gas-phase dissociation GaBr3(OMe2) → GaBr2(OMe2) + Br | B2GP-PLYP-D3(BJ)//ωB97X-D3(BJ) (remark: not checked against measurements) | bond dissociation energy at 0 K 3.80 eV